DFT results

- hexagonal La2O3, La-site Pt (Pt_La): DFT-HSE06 shortest Pt–O separation, defect charge +4 1.95 Å, Δr(Pt) from the lattice site, q = +4 0.43 Å, shortest Pt–O separation, defect charge +1 2.08 Å, Δr(Pt) from the lattice site, q = +1 0.31 Å, shortest Pt–O separation, defect charge -1 2.01 Å, Δr(Pt) from the lattice site, q = -1 1.20 Å